DFT results

crystal & case & theory & remark & ground-state q$_{Bader}$(W) [e] & final-state partial charge on W from Bader analysis, including the charge of the core hole [e] \\
\hline
clean W(110) surface & surface W atom (bonded to 10 W, and to Si of the adsorbate; 0.1 Å above the adsorbate-free surface's top heavy atom; one of 2 alike) beside reacted SiCl4 (split into ClSi (on W) and 3 × Cl (on W)), adsorbate coverage of 0.88 per nm² & r²SCAN on r²SCAN+rVV10 geometries & other products may be lower & 0.10 & -0.49 \\